Computed values

compound & space group & method & result \\
\hline
ZnMnFe₄O₈ & F-43m, #216 & PBEsol+DMFT at 600 K, paramagnetic & largest single-axis instantaneous local moment from dynamical mean-field theory 4.79 Bohr magnetons; largest long-time local moment (z component, paramagnetic DMFT) 4.8 Bohr magnetons; paramagnetic bandgap Eg calculated with DMFT 4.4 eV \\
wolframite-type ScTaO₄ & - & r2SCAN & shear modulus 79 GPa; tensile modulus 209 GPa \\
MgAu₂Sn₃ & Pn-3m, #224 & r2SCAN & formation energy from the elements -0.2 eV per atom \\
BaPdP₂ & Cmcm, #63 & PBE & atomic volume 27 Å³/atom \\
half-Heusler YNiBi & F-43m, #216 & HSE06 & calculated minimum direct band gap 1.24 eV \\
Na₂(OH)I & P2₁/m, #11 & PBE & atomic volume 24 Å³/atom \\
HfTiO4 & I41/a & PBE & calculated minimum direct band gap 3.35 eV \\
ZrNiGe & Pnma, #62 & PBE & calculated density 7.80 g/cm3; energy relative to the most stable decomposition products -71 meV per atom; cohesive energy per atom 5.69 eV per atom; D(EF) 0.20 per eV per atom \\